compound & symmetry & theory & k (film, λ = 248 nm) & optical constant n of the film at a wavelength of 248 nm \\
\hline
LiBC & I4/mcm & r2SCAN with the gap of HSE06, with independent particles & 0.64 & 1.36 \\